Simulation summary

Crystal	System	Functional	Remark	Result
bare wurtzite ZnO(10-10)	ordered monolayer of the thiol C2H6S (R-SH → RS* + H*, R = ethyl, H* on a surface anion), 4.47 molecules per nm², 3 per cell	r2SCAN+rVV10 on rev-vdW-DF2 geometries	this kind of calculation missed its lab check; such changes were mostly too negative	change in work function on coating (the step in the vacuum level, with no band bending) -0.77 eV
bare rutile TiO2(110)	ordered monolayer of the phosphonic acid C11H23O3P (R-PO(OH)2 → RPO3H* + H*, R = undec-10-enyl, H* on a surface anion), surface density 5.23 molecules per nm², 2 in each cell	rev-vdW-DF2	this kind of calculation missed its lab check; sensitive to the slab's thickness; such changes were mostly too negative; not every molecule is bonded to the surface; protons moved, so the layer isn't quite the equation's product	change in work function on coating (the step in the vacuum level, with no band bending) -1.16 eV
bare α-Al2O3(1-102)	ordered monolayer of the alcohol C4H10O (R-OH → RO* + H*, R = butyl, H* on a surface anion), 4.11 molecules per nm², 1 per cell	BEEF-vdW on rev-vdW-DF2 geometries	this kind of calculation missed its lab check; such changes were mostly too negative	change in work function on coating (the step in the vacuum level, with no band bending) -0.36 eV
bare (111)-oriented platinum surface	ordered monolayer of the alkyne C14H26 (R-C≡CH → RCC* + ½ H2, R = dodecyl), surface density 3.75 molecules per nm², 1 in each cell	BEEF-vdW on rev-vdW-DF2 geometries	this kind of calculation missed its lab check; such changes were mostly too negative	change in work function on coating -2.21 eV
bare tetragonal SrTiO3(001), SrO-ended	ordered monolayer of the sulfonic acid C12H26O3S (R-SO3H → RSO3* + H*, R = dodecyl, H* on a surface anion), surface density 2.2 molecules per nm², 2 in each cell	optB88-vdW on rev-vdW-DF2 geometries	this kind of calculation missed its lab check; such changes were mostly too negative	change in work function on coating (the step in the vacuum level, with no band bending) 0.90 eV
bare (10-10)-oriented ruthenium surface	ordered monolayer of the phosphonic acid C4H11O3P (R-PO(OH)2 → RPO3H* + ½ H2, R = butyl), surface density 3.49 molecules per nm², 2 in each cell	BEEF-vdW on rev-vdW-DF2 geometries	this kind of calculation missed its lab check; such changes were mostly too negative	change in work function on coating -1.20 eV
hydroxylated rutile SnO2(110), with 4.7 terminal OH and 4.7 bridging OH per nm²	ordered monolayer of the silanetriol C8H20O3Si (O-H* + R-Si(OH)3 → O-Si(OH)2R* + H2O, R = octyl), 3.11 molecules per nm², 2 per cell	r2SCAN+rVV10 on rev-vdW-DF2 geometries	this kind of calculation missed its lab check; sensitive to the slab's thickness; such changes were mostly too negative; the silanes aren't cross-linked	change in work function on coating (the step in the vacuum level, with no band bending) 0.26 eV
bare (111)-oriented palladium surface	ordered monolayer of the thiol C10H5F17S (R-SH → RS* + ½ H2, R = 1H,1H,2H,2H-perfluorodecyl), surface density 3.81 molecules per nm², 1 in each cell	BEEF-vdW on rev-vdW-DF2 geometries	this kind of calculation missed its lab check; r2SCAN+rVV10's magnetism here may be an artefact; such changes were mostly too negative	change in work function on coating 0.33 eV